Crystal  Symmetry  System  Method  Result
SnZnAu2Sr  I-4m2, No. 119  -  PBEsol  DOS within ~0.4 eV of EF 0.453 states/eV per atom
VHf2S4Te2  -  neutral vanadium-on-Te antisite in a sheet, 27-atom supercell  r2SCAN  DOS within ~0.4 eV of EF 0.259 states/eV per atom; spin polarization around the Fermi energy 77.48 %; total magnetization of the cell 10.52 μ_B; maximum local spin moment 2.898 μ_B
SrSiAs2  I-42d, No. 122  -  PET-OMAD-S (machine-learned potential)  second-order elastic constant C44 13.45 GPa; Poisson's ratio (Hill) 0.366; aggregate compressional wave velocity VP 3.773 km s⁻¹; speed of sound (shear waves, polycrystal) 1.734 km s⁻¹; Debye temperature (elastic) 199.3 K
SnGeSSe  P21/m  sheet, 2 layers  HSE06@PBE  theoretical Eg (direct) 1.620 eV